Computed values

A pair made of C-site Cl and Si-site Ti in 4H-carborundum (4H polytype, charge +2, spin 1/2, on the quasi-cubic site of C and the quasi-cubic site of Si, about Cs symmetry, nucleus: C with 4 Si at 1.86 to 1.89 Å, 4.02 Å from the atom with the most spin, mean of 2 alike) was studied in PBEsol on HSE06 geometries, where its isotropic ¹³C hyperfine coupling constant equals 20.5 MHz, its axial component b of the carbon-13 hyperfine tensor (A∥ = a + 2b) equals 0.92 MHz and its spin density integrated over the atom's Voronoi cell equals 0.011 electrons.